Calculations on Na3H2I (Immm) with MACE-MPA-0 (machine-learned potential) (remark: without LO-TO splitting) yield a highest phonon wavenumber at q = 0 (without LO–TO splitting) of 785 cm-1.
Calculations on CoPtPdNi (I-4m2) with PBEsol (remark: without LO-TO splitting) yield a highest phonon wavenumber at q = 0 (without LO–TO splitting) of 244 cm-1.
With PET-OMAD-S (machine-learned potential), we obtain for Sc5Al3 (P4/mmm) (remark: without LO-TO splitting) a highest phonon wavenumber at q = 0 (without LO–TO splitting) of 287 cm-1.
With PBEsol, we obtain for Mg4RhNi (I422) (remark: without LO-TO splitting) a highest phonon wavenumber at q = 0 (without LO–TO splitting) of 311 cm-1.
Calculations on InGaBi2 (C2/m) with PBEsol (remark: without LO-TO splitting) yield a highest phonon wavenumber at q = 0 (without LO–TO splitting) of 165 cm-1.
With PBEsol, we obtain for MgMnAu2 (Fm-3m) (remark: without LO-TO splitting) a highest phonon wavenumber at q = 0 (without LO–TO splitting) of 258 cm-1.
Calculations on Hg2Zn2S3Se (Cm) with SevenNet-0 (machine-learned potential) (remark: without LO-TO splitting) yield a highest phonon wavenumber at q = 0 (without LO–TO splitting) of 272 cm-1.
With SevenNet-l3i5 (machine-learned potential), we obtain for Pd3Ni2 (C2/c) (remark: without LO-TO splitting) a highest phonon wavenumber at q = 0 (without LO–TO splitting) of 229 cm-1.
With PBEsol, we obtain for BaCdOPo (P63mc) (remark: without LO-TO splitting) a highest phonon wavenumber at q = 0 (without LO–TO splitting) of 482 cm-1.
Calculations on LaY5Bi6 (C2/m) with PBEsol (remark: without LO-TO splitting) yield a highest phonon wavenumber at q = 0 (without LO–TO splitting) of 164 cm-1.
Calculations on FeCo3 (P-3m1) with r2SCAN (remark: doubtful; without LO-TO splitting) yield a highest phonon wavenumber at q = 0 (without LO–TO splitting) of 322 cm-1.
With PET-OMAD-S (machine-learned potential), we obtain for Mg6Pd2Zn (P-3m1) (remark: without LO-TO splitting) a highest phonon wavenumber at q = 0 (without LO–TO splitting) of 309 cm-1.
With PBEsol, we obtain for TlCdSbBr6 (P312) (remark: without LO-TO splitting) a highest phonon wavenumber at q = 0 (without LO–TO splitting) of 166 cm-1.
With PBEsol, we obtain for CoGaGe (F-43m) (remark: without LO-TO splitting) a highest phonon wavenumber at q = 0 (without LO–TO splitting) of 227 cm-1.
Calculations on Hf3N (P6322) with PET-MAD-S 1.6 (machine-learned potential) (remark: without LO-TO splitting) yield a highest phonon wavenumber at q = 0 (without LO–TO splitting) of 505 cm-1.
Calculations on Pt3Ni2Au (P4/mmm) with PBEsol (remark: without LO-TO splitting) yield a highest phonon wavenumber at q = 0 (without LO–TO splitting) of 247 cm-1.